Calculated properties

## CsKPt<sub>2</sub>Te<sub>4</sub> (space group Cm, monoclinic)
DFT-PBE results
enthalpy of formation: -0.61 eV atom⁻¹

## SrBeCm<sub>2</sub>O<sub>5</sub> (space group C2, monoclinic)
DFT-r2SCAN results
enthalpy of formation: -3.24 eV atom⁻¹

## Ag<sub>2</sub>Ge<sub>2</sub>U (space group I4/mmm, tetragonal)
DFT-PBE results
enthalpy of formation: -0.04 eV atom⁻¹

## Br<sub>5</sub>LaRb<sub>2</sub> (space group Pnma, orthorhombic)
HSEsol results
enthalpy of formation: -2.12 eV atom⁻¹

## CoF<sub>7</sub>Fe (space group P-1, triclinic)
DFT-r2SCAN results
enthalpy of formation: -2.16 eV atom⁻¹

## Co<sub>5</sub>Fe<sub>7</sub>Ga<sub>4</sub> (space group P-43m, cubic)
DFT-PBE results
enthalpy of formation: -0.16 eV atom⁻¹

## AuI<sub>2</sub>Tl (space group P4<sub>2</sub>/m, tetragonal)
DFT-HSE06 results
enthalpy of formation: -0.40 eV atom⁻¹

## B20 manganese monogermanide
DFT-r2SCAN results
enthalpy of formation: -0.07 eV atom⁻¹

## CsV3Bi4Sb (space group P6/mmm)
DFT-r2SCAN results
enthalpy of formation: -0.24 eV atom⁻¹

## As<sub>2</sub>Ge<sub>3</sub>O<sub>12</sub>Sr (space group P-3, trigonal)
DFT-HSE06 results
enthalpy of formation: -1.69 eV atom⁻¹

## 1T-SSeV
r2SCAN+rVV10 results
enthalpy of formation: -0.95 eV atom⁻¹

## Al<sub>2</sub>I<sub>7</sub>Rb (space group Fdd2, orthorhombic)
DFT-PBE results
enthalpy of formation: -0.88 eV atom⁻¹

## Be<sub>2</sub>KN<sub>2</sub>Na (space group Aea2, orthorhombic)
DFT-r2SCAN results
enthalpy of formation: -0.69 eV atom⁻¹

## Fe<sub>2</sub>O<sub>5</sub>V (space group P-1, triclinic)
r2SCAN+rVV10 results
enthalpy of formation: -2.06 eV atom⁻¹

## I<sub>3</sub>IrTe<sub>6</sub> (space group R-3c, rhombohedral)
r2SCAN+D4 results
enthalpy of formation: -0.21 eV atom⁻¹

## BaLuF5 (space group P4/mmm)
DFT-r2SCAN results
enthalpy of formation: -4.30 eV atom⁻¹